Simulation summary

Q: What does harmonic transition-state theory on RPBE//rev-vdW-DF2 give for *MoO₂I₂ → *MoO₂I + *I on Mo(321) predosed with hydrogen to 10.8 atoms nm⁻² (supercell area of 1.11 nm²) (remark: the layer rearranges into a higher form than its reference, and a lower one may exist; it may split as it lands; may be too fast, as any rise to the separated fragments isn't counted)?
A: The log10 of the forward rate constant in s⁻¹ (200 °C) is 12.4, the log10 of the forward rate constant in s⁻¹ (300 °C) is 12.5 and the log10 of the forward rate constant in s⁻¹ (400 °C) is 12.5.

Task: estimate the harmonic transition-state theory on RPBE//rev-vdW-DF2 result for the reaction Ni(tmeda)Cl2* → Ni(tmeda)Cl* + Cl* on Ni/Si-terminated NiSi(111) precovered with 3.9 I per nm² (1.54 nm² cell, tmeda: tetramethylethylenediamine) (remark: may be too fast, as any rise to the separated fragments isn't counted; may be bound too weakly, as this method favours another spin; the reactant is unbound in this method, so this means little).
Answer: log10 of the forward rate constant in s⁻¹ (200 °C) 9.7, log10 of the forward rate constant in s⁻¹ (300 °C) 10.2 and log10 of the forward rate constant in s⁻¹ (400 °C) 10.5

Task: estimate the harmonic transition-state theory on rev-vdW-DF2 result for Mo(PF₃)₆* splitting into Mo(PF₃)₅* and PF₃* on the (112) facet of tetragonal MoSi₂, Si-terminated, with 2.4 Cl per nm² preadsorbed (supercell area of 1.65 nm²) (remark: this method missed its lab check on clean surfaces' barriers; may be too fast, as any rise to the separated fragments isn't counted).
Answer: log10 of the forward rate constant in s⁻¹ (200 °C) -2.8, log10 of the forward rate constant in s⁻¹ (300 °C) 0.1, log10 of the forward rate constant in s⁻¹ (400 °C) 2.1 and log10 of the reaction probability per collision from the gas (300 °C, if the layer doesn't block it) -12.9

Task: estimate the harmonic transition-state theory on optB88-vdW//rev-vdW-DF2 result for the reaction Rh(MeCp)(chd)* → Rh(MeCp)* + chd* on Rh(111) precovered with 10.2 H per nm² (1.57 nm² cell, chd: 1,3-cyclohexadiene) (remark: the same calculation in rev-vdW-DF2 missed its lab check on clean surfaces' barriers; the saddle is mainly another motion than the bond's breaking; may be too fast, as any rise to the separated fragments isn't counted).
Answer: log10 of the forward rate constant in s⁻¹ (200 °C) -0.8, log10 of the forward rate constant in s⁻¹ (300 °C) 1.6 and log10 of the forward rate constant in s⁻¹ (400 °C) 3.2

Task: estimate the harmonic transition-state theory on r2SCAN+rVV10//rev-vdW-DF2 result for the reaction Al(N(CH3)2)(acac)* → Al(N(CH3)2)* + acac* on Al/Cu-terminated η2-CuAl(001) (axes b < c < a) (acac: acetylacetonate) (remark: the same calculation in rev-vdW-DF2 missed its lab check on barriers).
Answer: log10 of the forward rate constant in s⁻¹ (200 °C) -7.1, log10 of the forward rate constant in s⁻¹ (300 °C) -3.2, log10 of the forward rate constant in s⁻¹ (400 °C) -0.5 and log10 of the backward rate constant in s⁻¹ (300 °C, per site at unit coverages) 2.6

Q: What does harmonic transition-state theory on optB88-vdW//rev-vdW-DF2 give for the reaction Ru(C6H6)(chd)* → Ru(chd)* + C6H6* on Al-terminated RuAl(100) precovered with 1.2 chd per nm² (1.61 nm² cell, chd: 1,3-cyclohexadiene) (remark: the same calculation in rev-vdW-DF2 missed its lab check on clean surfaces' barriers; DFT didn't follow the whole path; may be too fast, as any rise to the separated fragments isn't counted)?
A: The log10 of the forward rate constant in s⁻¹ (200 °C) is -0.8, the log10 of the forward rate constant in s⁻¹ (300 °C) is 1.4, the log10 of the forward rate constant in s⁻¹ (400 °C) is 2.9 and the log10 of the reaction probability per collision from the gas (300 °C, if the layer doesn't block it) is -8.0.

Q: What does harmonic transition-state theory on r2SCAN+rVV10//rev-vdW-DF2 give for the decomposition of adsorbed Ir(cyclo[CCHCHCHCH])(1,5-cyclooctadiene) to adsorbed Ir(1,5-cyclooctadiene) and adsorbed cyclo[CCHCHCHCH] on the (111) surface of iridium (cod: 1,5-cyclooctadiene) (remark: the same calculation in rev-vdW-DF2 missed its lab check on barriers; an adsorbate's ring lies on the surface, and has nearly left its metal; the saddle has no imaginary mode on a rigid slab)?
A: The log10 of the forward rate constant in s⁻¹ (200 °C) is 6.4, the log10 of the forward rate constant in s⁻¹ (300 °C) is 7.7 and the log10 of the forward rate constant in s⁻¹ (400 °C) is 8.5.

Task: estimate the harmonic transition-state theory on optB88-vdW//rev-vdW-DF2 result for the reaction MeCpH* → (MeCp)* + H* on Si-terminated HfSi(210) (axes b < c < a) (MeCpH: 1-methylcyclopentadiene) (remark: the same calculation in rev-vdW-DF2 missed its lab check on barriers; the saddle is mainly another motion than the bond's breaking).
Answer: log10 of the forward rate constant in s⁻¹ (200 °C) 7.8, log10 of the forward rate constant in s⁻¹ (300 °C) 8.8, log10 of the forward rate constant in s⁻¹ (400 °C) 9.5, log10 of the backward rate constant in s⁻¹ (300 °C, per site at unit coverages) 1.9 and log10 of the reaction probability per collision from the gas (300 °C) 0.0